At the B3LYP-D4/C-PCM level, the Ti(OH)3-OTi(OH)3 cluster model of TiO2 at the second transition state of titanium–oxygen bond scission by HF2⁻ in aqueous medium (4 further explicit waters, etchant at 1 mol/L, a path on which the metal first binds the new group; at this point: Ti-F forms) shows a distance between the central Ti and the leaving O of 1.900 Å, an absolute value of the imaginary frequency of 72 cm-1, an incipient Ti–F bond length of 2.767 Å and an angle between the incoming and leaving groups at the reaction center of 81 deg.